Calculated properties

## amorphous In2O3 capped with amorphous HfO2, O vacancy with added 2 H (charge +4; 5.2 Å into the amorphous In2O3 from the interface; nearest its centre are O at 1.7 Å, In at 1.8 Å and O at 1.9 Å) in a stack
PBEsol on HSE06 geometries results
remark: atoms' shifts narrowly missed their lab check; one small model of the interface; includes a wider rearrangement of the stack; an unsure alignment; the passivant doesn't stay bonded at the defect
initial-state O 1s binding energy shift due to the defect, for a single atom 2.6 Å from the defect centre: -0.09 eV
initial-state O 1s binding energy shift due to the defect, for a single atom 3.2 Å from the defect centre: 0.06 eV
initial-state O 1s binding energy shift due to the defect, for a single atom 3.5 Å from the defect centre: -0.08 eV
initial-state In 3d binding energy shift due to the defect, for a single atom 3.5 Å from the defect centre: 0.60 eV
initial-state O 1s binding energy shift due to the defect, for a single atom 3.6 Å from the defect centre: 1.33 eV
initial-state In 3d core-level shift (CLS) in binding energy due to the defect for a single atom at 3.9 Å from its centre (lower in value of 2 inequivalent sites there): 0.14 eV

## W(001)/orthorhombic Hf0.5Zr0.5O2/W(001) stack, interstitial H (1.4 Å outside the electrode's outer plane that the polarization points towards; nearest its centre are H at 0.0 Å, W at 1.8 Å and Hf at 2.0 Å) in a stack
PBEsol on r2SCAN geometries results
remark: atoms' shifts narrowly missed their lab check; one small model of the interface
initial-state O 1s binding energy shift due to the defect, for a single atom 3.0 Å from the defect centre: -0.01 eV
initial-state O 1s binding energy shift due to the defect, for a single atom 3.1 Å from the defect centre: 0.02 eV
initial-state O 1s binding energy shift due to the defect, for a single atom 3.2 Å from the defect centre: -0.01 eV
initial-state W 4f binding energy shift due to the defect, for a single atom 3.3 Å from the defect centre: 0.04 eV
initial-state W 4f core-level shift (CLS) in binding energy due to the defect for a single atom at 3.4 Å from its centre (lower in value of 2 inequivalent sites there): -0.04 eV
defect-induced ΔEB(W 4f) (initial state, one atom 3.4 Å from the defect center, higher of 2 distinct values there): 0.02 eV

## amorphous SiO2 capped with amorphous Hf0.5Zr0.5O2, O vacancy (charge +2; 3.1 Å into the amorphous SiO2 from the interface; nearest its centre are O at 1.2 Å, O at 1.7 Å and Si at 2.0 Å) in a stack
PBEsol on HSE06 geometries results
remark: atoms' shifts narrowly missed their lab check; one small model of the interface; includes a wider rearrangement of the stack
initial-state O 1s binding energy shift due to the defect, for a single atom 2.7 Å from the defect centre: 1.70 eV
initial-state Si 2p binding energy shift due to the defect, for a single atom 3.0 Å from the defect centre: 1.08 eV
initial-state O 1s binding energy shift due to the defect, for a single atom 3.0 Å from the defect centre: 0.40 eV
initial-state O 1s core-level shift (CLS) in binding energy due to the defect for a single atom at 3.1 Å from its centre (lower in value of 2 inequivalent sites there): 0.42 eV
defect-induced ΔEB(O 1s) (initial state, one atom 3.1 Å from the defect center, higher of 2 distinct values there): 1.78 eV
initial-state O 1s core-electron binding energy shift (ΔCEBE) induced by the defect on one atom lying 3.4 Å from its centre, the 3rd of 3 classes at that radius from highest to lowest value: 0.57 eV

## model 2 of an amorphous SiO2 film on amorphous InGaZnO4, O vacancy with added H (charge +3; 2.4 Å into the amorphous InGaZnO4 from the interface; nearest its centre are H at 0.0 Å, O at 1.0 Å and O at 1.9 Å) in a stack
PBEsol on HSE06 geometries results
remark: atoms' shifts narrowly missed their lab check; one small model of the interface; includes a wider rearrangement of the stack; an unsure alignment; atoms move off their sites; the passivant doesn't stay bonded at the defect
initial-state O 1s binding energy shift due to the defect, for a single atom 1.0 Å from the defect centre: 1.05 eV
initial-state O 1s binding energy shift due to the defect, for a single atom 1.9 Å from the defect centre: 0.68 eV
initial-state Ga 2p binding energy shift due to the defect, for a single atom 2.3 Å from the defect centre: 1.14 eV
initial-state O 1s binding energy shift due to the defect, for a single atom 2.9 Å from the defect centre: 0.37 eV
initial-state In 3d binding energy shift due to the defect, for a single atom 3.0 Å from the defect centre: 0.49 eV
initial-state Zn 2p binding energy shift due to the defect, for a single atom 3.0 Å from the defect centre: 0.71 eV

## Al2O3 layer on the (0001) surface of GaN, N dangling bond (backed by three Ga) with O in place of the N (charge 0; 1.2 Å into the GaN from the interface at the N face (000-1) of GaN; nearest its centre are O at 0.0 Å, Ga at 1.9 Å and Ga at 1.9 Å) in a stack
PBEsol on HSE06 geometries results
remark: atoms' shifts narrowly missed their lab check; one small model of the interface; the glass has partly ordered
initial-state O 1s binding energy shift due to the defect, for a single atom 3.6 Å from the defect centre: -0.08 eV

## HfO2 layer on the (001) surface of silicon, O vacancy (charge +2; 5.3 Å into the amorphous HfO2 from the interface; nearest its centre are O at 0.4 Å, Hf at 2.1 Å and Hf at 2.1 Å) in a stack
PBEsol on HSE06 geometries results
remark: atoms' shifts narrowly missed their lab check; one small model of the interface; includes a wider rearrangement of the stack; atoms move off their sites; the defect has rebonded away from its first site
initial-state O 1s binding energy shift due to the defect, for a single atom 0.4 Å from the defect centre: 0.63 eV
initial-state Hf 4f core-level shift (CLS) in binding energy due to the defect for a single atom at 2.1 Å from its centre (lower in value of 2 inequivalent sites there): 0.34 eV
defect-induced ΔEB(Hf 4f) (initial state, one atom 2.1 Å from the defect center, higher of 2 distinct values there): 0.74 eV
initial-state Hf 4f binding energy shift due to the defect, for a single atom 2.2 Å from the defect centre: 0.41 eV
initial-state O 1s core-electron binding energy shift (ΔCEBE) induced by the defect on one atom lying 2.6 Å from its centre, the 3rd of 3 classes at that radius from highest to lowest value: 0.42 eV
initial-state O 1s BE shift due to the defect for the atom with the 2nd highest of 3 distinct values 2.6 Å from its center: 0.61 eV

## HfO2/SiO2 on Si(001), O vacancy (charge +2; 1.6 Å into the amorphous HfO2 from the SiO2/HfO2 interface nearest the channel's upper face; nearest its centre are O at 1.1 Å, O at 1.5 Å and Hf at 2.0 Å) in a stack
PBEsol on HSE06 geometries results
remark: atoms' shifts narrowly missed their lab check; one small model of the interface; includes a wider rearrangement of the stack; atoms move off their sites; the defect has rebonded away from its first site
initial-state O 1s binding energy shift due to the defect, for a single atom 1.1 Å from the defect centre: 0.58 eV
initial-state O 1s binding energy shift due to the defect, for a single atom 1.5 Å from the defect centre: 0.16 eV
initial-state Hf 4f binding energy shift due to the defect, for a single atom 2.0 Å from the defect centre: 0.06 eV
initial-state Hf 4f binding energy shift due to the defect, for a single atom 2.1 Å from the defect centre: 0.19 eV
initial-state Hf 4f binding energy shift due to the defect, for a single atom 2.5 Å from the defect centre: -0.30 eV
initial-state O 1s binding energy shift due to the defect, for a single atom 2.7 Å from the defect centre: 0.50 eV

## monoclinic HfO2(010) between TiN(001) electrodes, O vacancy (4.4 Å into the monoclinic HfO2(010) from the electrode's outer plane; nearest its centre are Hf at 2.0 Å, Hf at 2.0 Å and Hf at 2.1 Å) in a stack
PBEsol on r2SCAN geometries results
remark: atoms' shifts narrowly missed their lab check; one small model of the interface; the stack has a lower, rebuilt form
initial-state O 1s binding-energy shift caused by the defect, mean over 2 atoms 2.6 Å from the defect's centre, the 3rd highest in value of 3 sorts there: -0.04 eV
defect-caused initial-state shift of the O 1s binding energy averaged over the 2 atoms 2.6 Å from the defect's center that form the 2nd highest-valued of 3 sorts there: 0.10 eV
change in O 1s binding energy on introducing the defect (initial-state model, single-atom value, highest among 3 kinds of site 2.6 Å from the defect centre): 0.19 eV
initial-state O 1s core-level shift (CLS) in binding energy due to the defect for a single atom at 2.8 Å from its centre (lower in value of 2 inequivalent sites there): -0.16 eV
defect-induced ΔEB(O 1s) (initial state, one atom 2.8 Å from the defect center, higher of 2 distinct values there): -0.05 eV
initial-state O 1s binding energy shift due to the defect, for a single atom 3.5 Å from the defect centre: -0.08 eV

## HfO2/SiO2 on Si0.75Ge0.25(001) strained to Si, Si vacancy (charge -1; spin moment 1 μB; 1.7 Å into the Si0.75Ge0.25 from the Si0.75Ge0.25/SiO2 interface at the channel's upper face; nearest its centre are O at 1.3 Å, Si at 2.1 Å and Ge at 2.2 Å) in a stack
PBEsol on HSE06 geometries results
remark: atoms' shifts narrowly missed their lab check; one small model of the interface; the alloy is an ordered stand-in; atoms move off their sites
initial-state O 1s binding energy shift due to the defect, for a single atom 3.5 Å from the defect centre: -0.08 eV
initial-state Si 2p binding energy shift due to the defect, for a single atom 3.6 Å from the defect centre: 0.22 eV
initial-state Si 2p core-level shift (CLS) in binding energy due to the defect for a single atom at 3.7 Å from its centre (lower in value of 2 inequivalent sites there): -0.26 eV
defect-induced ΔEB(Si 2p) (initial state, one atom 3.7 Å from the defect center, higher of 2 distinct values there): 0.15 eV
initial-state Si 2p binding energy shift due to the defect, for a single atom 3.8 Å from the defect centre: -0.18 eV
initial-state Si 2p core-level shift (CLS) in binding energy due to the defect for a single atom at 3.9 Å from its centre (lower in value of 2 inequivalent sites there): -0.53 eV

## amorphous In3GaZn2O8 capped with amorphous Al2O3, O vacancy with added H and F (charge +2; 1.5 Å into the amorphous Al2O3 from the interface; nearest its centre are F at 1.2 Å, Al at 1.4 Å and O at 1.7 Å) in a stack
PBEsol on HSE06 geometries results
remark: atoms' shifts narrowly missed their lab check; one small model of the interface; includes a wider rearrangement of the stack
initial-state O 1s binding energy shift due to the defect, for a single atom 4.9 Å from the defect centre: 0.40 eV

## HfO2 (monoclinic, (001) orientation) on SiO2 (amorphous), O vacancy (charge 0; 0.8 Å into the monoclinic HfO2 from the interface; nearest its centre are Hf at 1.7 Å, Hf at 1.8 Å and O at 2.5 Å) in a stack
PBEsol on HSE06 geometries results
remark: atoms' shifts narrowly missed their lab check; one small model of the interface
average initial-state O 1s BE shift due to the defect for 2 atoms 3.7 Å from its center: 0.01 eV
initial-state Si 2p binding energy shift due to the defect, for a single atom 3.7 Å from the defect centre: 0.02 eV
initial-state Hf 4f binding energy shift due to the defect, for a single atom 3.8 Å from the defect centre: 0.05 eV

## amorphous InGaZn4O7 capped with amorphous HfO2, O vacancy with added 2 H (charge +2; 1.4 Å into the amorphous InGaZn4O7 from the interface; nearest its centre are H at 1.2 Å, H at 1.7 Å and O at 2.0 Å) in a stack
PBEsol on HSE06 geometries results
remark: atoms' shifts narrowly missed their lab check; one small model of the interface; includes a wider rearrangement of the stack; atoms move off their sites
initial-state O 1s binding energy shift due to the defect, for a single atom 2.0 Å from the defect centre: 0.11 eV
initial-state Zn 2p binding energy shift due to the defect, for a single atom 2.1 Å from the defect centre: 0.22 eV
initial-state Zn 2p binding energy shift due to the defect, for a single atom 2.6 Å from the defect centre: 0.81 eV
initial-state O 1s core-level shift (CLS) in binding energy due to the defect for a single atom at 2.6 Å from its centre (lower in value of 2 inequivalent sites there): 0.17 eV
defect-induced ΔEB(O 1s) (initial state, one atom 2.6 Å from the defect center, higher of 2 distinct values there): 1.73 eV
initial-state In 3d binding energy shift due to the defect, for a single atom 2.9 Å from the defect centre: 0.15 eV